DFT results

| formula | symmetry | case | functional | remark | result |
|---|---|---|---|---|---|
| WVO4 | Cmmm | - | revTPSS | - | total magnetic moment per atom 0.36 μB/atom |
| B2AsSb | P3m1, trigonal | - | WC | - | calculated lowest direct bandgap 1.090 eV |
| RuRh | Cmmm, orthorhombic | lattice fixed to that of RuAg | LAK | - | density of states within about 0.2 eV of the Fermi energy 1.245 states/eV per atom; ⟨vF⟩ 4.838 10⁵ m/s; spin polarization P close to the Fermi level -9.63 %; highest spin magnetic moment among all atomic sites 1.462 μB |
| TaNbSe5 | Pm, monoclinic | - | GGA-PBEsol | doubtful: it includes the strain energy of another functional's geometry | E_f -0.36 eV atom⁻¹ |
| AlB3N2P2 | P3m1, trigonal | - | GGA-PBE | doubtful | average electron effective mass 0.42 m_0 |
| PbHfO3 (lead hafnate) | Amm2, orthorhombic | (100)-plane biaxial strain: +2.4%, cell clamped out of plane | r²SCAN | - | average electron effective mass 0.36 m_0 |
| CrOCl (chromium(III) oxychloride) | - | atomically thin sheet, in-plane strain: +2.4%, biaxial | HSE | - | electron affinity χ 4.45 eV |
| LaRh2Ge2 | I4/mmm | on the lattice of LaNi2Ge2 | GGA-PBEsol | - | density of states within about 0.2 eV of the Fermi energy 0.646 states/eV per atom |
| Sc2InN3 | I4/mmm | - | GGA-PBE | - | length of lattice vector a 3.236 Å; c-axis length 13.83 Å; calculated density 5.657 g/cm^3; average nearest-neighbor distance ⟨dNN⟩ 2.238 Å; shortest In–X distance (X in the first shell) 2.288 Å; maximum first-shell In–neighbour separation r_max 2.377 Å |
| KLaCrO3 | C2 | +0.8% biaxial strain in the (001) plane | HSE | - | total magnetic moment per atom 0.00 μB/atom |
| MgZnPI | P3m1, trigonal | - | PBE+D3 | - | mean atomic volume 28.0 A^3/atom |
| WSiC2 | P3m1 | -1% uniaxial strain along [11-20] | GGA-PBEsol | - | density of states within about 0.4 eV of the Fermi energy 0.332 states/eV per atom; ΔE vs. the undeformed cell 1.315 meV/atom; stress along the uniaxial loading direction (positive for tension) -3.674 GPa |